Calculated properties

the reaction TiI* + H* → Ti* + HI* on Al-terminated γ-TiAl(110) was studied in harmonic transition-state theory on RPBE//rev-vdW-DF2 (remark: no saddle was found on the path), where its base-10 logarithm of the per-site forward rate constant in s⁻¹ at 200 °C and unit coverages equals -12.0, its base-10 logarithm of the per-site forward rate constant in s⁻¹ at 300 °C and unit coverages equals -7.3 and its base-10 logarithm of the per-site forward rate constant in s⁻¹ at 400 °C and unit coverages equals -4.1. Within r2SCAN+rVV10, a one-monolayer-thick NbOI2 nanosheet adopting the NbOI2 structure type (uniform polarization reversal at fixed lattice, s is the path length over all atoms) (remark: not checked against measurements) is found to have an energy relative to the start at s = 0.03 Å of 1.3 meV per 8-atom cell, an energy relative to the start at s = 0.08 Å of 7.9 meV per 8-atom cell, an energy relative to the start at s = 0.12 Å of 11.2 meV per 8-atom cell, an energy relative to the start at s = 0.17 Å of 6.1 meV per 8-atom cell and an energy relative to the start at s = 0.22 Å of 3.4 meV per 8-atom cell. The reaction Mo(MeCp)(CO)2(NO) → O* + C8H7MoNO2* (Mo(MeCp)(CO)2(NO) = dicarbonyl(methylcyclopentadienyl)(nitrosyl)molybdenum) at a full inhibitor layer of acetylacetone (enol) (bound by Hacac → C5H7O2* + ½ H2; 3.4 per nm²), less one molecule per cell, on TiN (100), bare (in-plane cell area 1.78 nm², pressure of the gas 10 Pa) was studied in transition-state theory on optB88-vdW//r2SCAN+rVV10 (remark: not checked against measurements; from a constrained structure, not a true saddle; the rate leaves out the wait in a deeper state, so may be far too fast; the top may be a constrained point on the way into the layer; with estimated vibrations), where its log10(net TOF / s⁻¹) at 150 °C, without competing reactions equals -3.4, its log10(net TOF / s⁻¹) at 250 °C, without competing reactions equals -3.3 and its log10(net TOF / s⁻¹) at 350 °C, without competing reactions equals -3.2. Within rev-vdW-DF2, SiClI2* → SiI2* + Cl* on the Si-terminated NiSi2(111) surface (remark: a reactant or product has no intact minimum) is found to have a d(Cl–Si) at the transition state for the bond being cleaved of 2.85 Å, a magnitude of the TS imaginary frequency with the slab atoms held fixed of 62 1/cm, a q_ads(TS), net Bader charge of -0.64 e and a ZPVE correction to the forward barrier height of -0.03 eV.